r²SCAN gives tetragonal BaSrIrO₄ (I4mm) a current spin polarization of -94 %.

r2SCAN+rVV10 predicts that monoclinic CsNiPaSe₃ (P2₁/m) has a current spin polarization of -46 %.

r²SCAN gives rhombohedral Rb₂Cu₃ZnF₁₂ (R3̄m) a current spin polarization of -61 %.

r²SCAN predicts that RaNb2F11 (Ibam) has a current spin polarization of 100 %.